Simulation summary

HSE06 ΔSCF on r2SCAN+rVV10 geometries predicts that a surface Mg atom (bonded to 5 O, and to O of the adsorbate; 0.1 Å above the adsorbate-free surface's top heavy atom; one of 2 alike) beside reacted acetylacetone (enol) (split into C5H7O2 (on Mg) and H (on O)) on bare MgO(100) (coverage 0.71 per nm²) (remark: other products may be lower) has a Mg 2p3/2 chemical shift referenced to the substrate's own Mg 2p3/2 line of 0.58 eV.